Computed values

compound & symmetry & case & method & result \\
\hline
CaGeF$_{6}$ & Fm$\bar{3}$m & - & r²SCAN & rigidity modulus 27.2 GPa; Young's modulus (Y) 71.7 GPa; transverse contraction ratio 0.32; crystallographic density D$_{x}$ 2.85 g/cc; bulk modulus −V(∂P/∂V) 66.2 GPa; A^U 6.9 \\
Mg$_{8}$Rh$_{2}$Ga & C2/m & - & r²SCAN & enthalpy of formation -0.29 eV per atom \\
Cu3Ti-type Cu$_{3}$Sn & - & Mössbauer hyperfine parameters of 119Sn & r²SCAN & δ(Sn) relative to CaSnO$_{3}$ or SnO$_{2}$ 1.60 mm/s; Mössbauer quadrupole splitting of tin 0.14 mm/s; principal component of the electric field gradient at the tin site -1.64 ×10²¹ V/m²; asymmetry parameter of the electric field gradient at Sn 0.30 \\
La$_{3}$Zn$_{2}$Al$_{3}$ & Cmcm & - & r²SCAN & B$_{0}$ 54 GPa \\
ScIr$_{3}$B$_{4}$ & P6$_{3}$/m & - & r²SCAN & 3d-projected local density of states at the Fermi level per eV per scandium atom 0.13; 5d-projected local density of states at the Fermi level per eV per iridium atom 0.15; 2p-projected local density of states at the Fermi level per eV per boron atom 0.049 \\
CaTiNbIr2 & I-4m2 & 193Ir Mössbauer spectrum & r²SCAN & Ir IS vs. Ir metal 2.93 mm/s \\
Fr2CrSe2 & Ibam & - & r2SCAN+rVV10 shifted to the HSE06 gap & theoretical optical absorption onset relative to E$_{g}$ 0.02 eV; optical absorption edge at 10 μm⁻¹ (direct transitions only) 3.73 eV; direct contribution to the absorption coefficient at 589 nm 0.00 per μm; photovoltaic efficiency limit of a 0.5 μm film from direct optical transitions 15.8 % \\
CaCm$_{2}$S$_{4}$ & I$\bar{4}$2d & - & HSE06 & theoretical direct band gap 2.89 eV; theoretical band-gap energy (incl. SOC) 2.81 eV \\
CoMn$_{5}$O$_{12}$ & C2/m & - & r2SCAN+U+rVV10 & conduction-band effective mass 2.60 m_e \\
HfZr2CoCu2Al3 & Amm2 & - & r²SCAN & Hf 5d orbital occupancy per atom 3.1; E$_{F}$-referenced center of mass of the occupied Hf 5d partial DOS -2.02 eV; Zr 4d orbital occupancy per atom 3.1; E$_{F}$-referenced center of mass of the occupied Zr 4d partial DOS -1.85 eV; Co 3d orbital occupancy per atom 8.0; E$_{F}$-referenced center of mass of the occupied Co 3d partial DOS -1.61 eV \\
HgTeO$_{3}$ & P$\bar{1}$ & - & r²SCAN & second-order elastic constant C$_{11}$ 62.1 GPa; second-order elastic constant C$_{12}$ 29.1 GPa; second-order elastic constant C$_{13}$ 15.7 GPa; second-order elastic constant C$_{22}$ 59.7 GPa; second-order elastic constant C$_{23}$ 13.2 GPa; second-order elastic constant C$_{33}$ 59.2 GPa \\
Zr$_{3}$Au$_{5}$ & P4/mmm & - & r²SCAN & nearest-neighbour Zr–Au distance 2.90 Å \\
Zr$_{6}$BSb$_{2}$ & P$\bar{6}$2m & - & r²SCAN & interband part of Im ε(ω) at a photon energy of 3 eV 15; interband part of Im ε(ω) at a photon energy of 5 eV 8.5 \\
Ti$_{6}$RhC$_{4}$ & Cmcm & - & r²SCAN & avg. Im ε$_{inter}$ for λ from 800 to 2500 nm 44 \\
UOBr & R$\bar{3}$m & - & r2SCAN+rVV10 & interband part of Im ε(ω) at a photon energy of 3 eV 0.91; interband part of Im ε(ω) at a photon energy of 5 eV 1.9 \\
SrNiPt & P6$_{3}$/mmc & - & r²SCAN & ⟨q$_{Bader}$⟩(Sr) 1.41 e; ⟨q$_{Bader}$⟩(Ni) -0.21 e; ⟨q$_{Bader}$⟩(Pt) -1.20 e \\
TaZnAl & Amm2 & - & r²SCAN & second-order elastic constant C$_{11}$ 296 GPa; second-order elastic constant C$_{12}$ 94.6 GPa; second-order elastic constant C$_{13}$ 97.9 GPa; second-order elastic constant C$_{22}$ 332 GPa; second-order elastic constant C$_{23}$ 79.4 GPa; second-order elastic constant C$_{33}$ 344 GPa \\
Li$_{3}$VSe$_{2}$S$_{2}$ & Cmm2 & - & r2SCAN+rVV10 shifted to the HSE06 gap & refractive index in the long-wavelength limit 2.09; high-frequency dielectric constant 4.35; refractive index at 589 nm 2.26; long-wavelength Δn 0.092; birefringence at a wavelength of 589 nm 0.152; Abbe number 6.9 \\
SrPd2InGa2 & P-3m1 & - & r²SCAN & small-sphere absorption in water over the 400–700 nm range 27 μm²/μm³; small-sphere absorption in water over the 700–1350 nm range 3.2 μm²/μm³ \\
BaYbAgS$_{3}$ & C2/m & - & HSE06 & theoretical band gap 0.92 eV \\
RuC$_{3}$O$_{3}$Br$_{2}$ & C2/m & - & r2SCAN+rVV10 & enthalpy of formation -0.76 eV per atom \\
LaCoGa & C2/m & - & r²SCAN & La 5d orbital occupancy per atom 2.3; E$_{F}$-referenced center of mass of the occupied La 5d partial DOS -2.35 eV; La 4f orbital occupancy per atom 0.3; E$_{F}$-referenced center of mass of the occupied La 4f partial DOS -1.32 eV; Co 3d orbital occupancy per atom 7.9; E$_{F}$-referenced center of mass of the occupied Co 3d partial DOS -1.55 eV \\
CsLi2AcSb2 & P-3m1 & - & r2SCAN+rVV10 & conduction-band effective mass 0.50 m_e \\
Y$_{2}$Ni$_{4}$Ge$_{3}$Sb & P$\bar{4}$m2 & - & r²SCAN & unscreened free-carrier plasma energy ħω_p 4.64 eV; lowest unscreened intraband plasma energy over electric-field directions 4.05 eV; lowest plasmon energy ħω_pl 16.01 eV; LSPR quality factor −ε′/ε″ (λ = 633 nm) 0.00; solar-weighted absorptance of an optically thick sample 44 %; visible light transmittance of a 10 nm film 35 % \\